Crystal & Space group & System & Functional & Calculated band gap [eV] \\
\hline
In1 Pt6 & #148 & - & HSEsol & 0.00 \\
Br2 O6 Sb4 Sr1 & #139 & +1.5% (001) biaxial strain & r²SCAN+D3(BJ) & 0.25 \\